Simulation summary

## F atom transfer from adsorbed SiFI2 to the Si-terminated Mo5Si3(110) surface, leaving SiI2*
optB88-vdW//rev-vdW-DF2 results
remark: the same calculation in rev-vdW-DF2 missed its lab check
activation barrier from the adsorbed reactant: 0.71 eV

## single Ir adatom at a triangular-microfacet step edge (B step) on the (0001) face of Zr
r2SCAN+rVV10 results
remark: this method missed its lab check on barriers; the slab's magnetism may be an artefact
hopping barrier on the upper terrace: 0.365 eV
hopping barrier along the step's foot: 0.150 eV
barrier for descending the step by a hop, from its upper edge: 1.949 eV
Ehrlich-Schwoebel barrier by a hop (descent saddle less terrace saddle): 1.438 eV
barrier for descending the step by exchange, from its upper edge: 0.312 eV
Ehrlich-Schwoebel barrier by exchange (descent saddle less terrace saddle): -0.199 eV

## HfZrO4 [Pc], Al on Zr's site next to W on Hf's site, polar orthorhombic phase, Hf and Zr in alternate (001) planes, charge 0, spin 1/2, about C1 symmetry, nucleus: Zr with 7 O at 2.03 to 2.31 Å, 3.45 Å from the atom with the most spin
DFT-HSE06 results
remark: not checked against measurements
quadrupole coupling eQVzz/h of ⁹¹Zr: 20.0 MHz
field-gradient asymmetry η: 0.72

## amorphous In-Ga-O with In:Ga = 1:5, O atom (neighbours Ga at 1.83 Å (which has 4 O), Ga at 1.89 Å (5 O), In at 2.14 Å (5 O)), defect-free, melt-quenched sample 4, broadened by 1 eV, energy scale aligned to the experimental peak of ZnO
LAK with a full core hole on r2SCAN geometries results
remark: such values missed their lab check; a learned potential made the glass
onset of the O K-edge absorption (where the cross-section reaches 0.25 Mb): 532.26 eV
centroid of the O K-edge absorption (over 528 to 548 eV): 538.92 eV
peak energy of the O K-edge absorption (1st of 3 peaks): 534.0 eV
peak energy of the O K-edge absorption (2nd of 3 peaks): 536.0 eV
peak energy of the O K-edge absorption (3rd of 3 peaks): 540.1 eV